Formula, Space group, Method, Computed minimum direct energy gap [eV]
orthorhombic perovskite YScO3, -, DFT-HSE06, 6.33
KBaLaI6, P-31c, DFT-HSE06, 4.48
LaTiSbO6, C2, DFT-HSE06, 4.82
RbMo3O8, P-3m1, DFT-r2SCAN, 1.10